DFT results

rev-vdW-DF2 predicts that Ru(PhEt)(chd) adsorbed on Ru(0001) (PhEt: ethylbenzene, chd: 1,3-cyclohexadiene) has a d(C_ads–Ru_surf), shortest of 2.20 Å, a length of the longest C-C bond within the adsorbed species of 1.54 Å and a length of the longest Ru-C bond within the adsorbed species of 2.33 Å.